DFT results

We ran r2SCAN on MgCN2 [No. 166] and found that its mean atomic volume is 10.8 Å3/atom.